Compound & Symmetry & System & Functional & Remark & Result \\
\hline
CoSi2 & - & open step along [11-2] on the (111) surface, fluorite structure, unreconstructed, terrace ending in a whole Si-Co-Si layer, one layer high, from the vicinal (597) surface with terraces 13.2 Å wide, third lowest-energy edge termination in PBEsol at midway chemical potentials, whose least coordinated atom is Co with 4 neighbours, with 1 fewer Si atom per period than the crystal and its terraces would have, for the Co atom with 6 neighbours within 2.76 Å & DFT-PBEsol & - & outward relaxation perpendicular to the vicinal surface relative to the bulk-terminated position -0.07 Å; mean bond strain with respect to the bulk crystal -0.8 %; mean energy of the filled d states (E$_F$ set to zero) -1.99 eV \\
alpha-quartz GeO2 & P3121 & Al on Ge's site next to N on O's site, charge +1, spin 1/2, about C1 symmetry, nucleus: Ge with 3 O at 1.72 to 1.77 Å and 1 N at 1.92 Å, 1.92 Å from the atom with the most spin & hybrid DFT (HSE06) & the isotropic part lacks core polarization & germanium-73 hyperfine tensor eigenvalue closest to zero 9.11 MHz; intermediate-magnitude principal value of the ⁷³Ge hyperfine tensor 10.3 MHz; largest-magnitude principal value of the ⁷³Ge hyperfine tensor 11.6 MHz \\
alpha-Al$_2$O$_3$ & R-3c, #167 & chlorine–zinc complex ($\mathrm{Cl_{O}}$–$\mathrm{Zn_{Al}}$), charge 0, atom: Zn with 5 O at 1.86 to 2.41 Å and 1 Cl at 2.35 Å, part of the defect & PBEsol ΔSCF on r²SCAN geometries & such values missed their lab check, which had only other elements & Zn 2p core-level binding energy shift relative to substitutional Zn on the Al site in charge state -1 0.84 eV \\
Si(CH$_2$NH$_2$)(OH)$_2$-OSiH$_3$ + HF Si-O bond-cleavage step in water, on a cluster model of a low-κ film or silane monolayer & - & explicit solvation by 3 further H2O, 1 mol dm⁻³ etchant, by an associative mechanism & PBE0-D3(BJ)/SMD//B3LYP-D4 & this method missed its lab check & Gibbs free energy of the reactant complex relative to the separated reactants at 25 °C -40.6 kJ/mol; G$_{rel}$ of the 1st TS (forming Si–F bond, 25 °C, zero at separated reactants) -5.7 kJ/mol; ΔG(separated reactants → intermediate adduct) at 25 °C -21.4 kJ/mol; relative free energy of TS2 at 25 °C (Si-O cleavage, separated reactants taken as zero) 12.1 kJ/mol; ΔG of the product complex vs. separated reactants (25 °C) -20.5 kJ/mol \\